DFT results

When Sc2TaBiO8 (I-4) (on the lattice of Sc2TaNbO8) is calculated with DFT (r2SCAN), the average distance from each atom to its closest neighbor is 1.984 Å and the mean distance d_avg of the 4 nearest atoms from the Bi site is 2.018 Å.